Computed values

Calculations on HCl-modified wurtzite ZnO(10-10) (0.7 molecules/nm² adsorbed on the clean surface) (1.34 nm² surface cell) with r2SCAN+rVV10 (remark: from a provisional projection) yield a mean ICOHP of the intact back bonds to Zn before the modification (surface O bonded to 1 H of the added atoms) of -2.56 eV and a mean ICOHP of the intact back bonds to Zn after the modification (surface O bonded to 1 H of the added atoms) of -1.60 eV.